Calculated properties

formula; symmetry; system; theory; bond length H-Al (at the defect, 80-site cell, one k-point) [Å]; bond length F-Al (at the defect, 80-site cell, one k-point) [Å]
rhombohedral AlLaO3; R-3c, #167; H_i-F_O complex, charge state 0, C1 symmetry; HSE06 at r2SCAN's lattice; 1.854; 1.883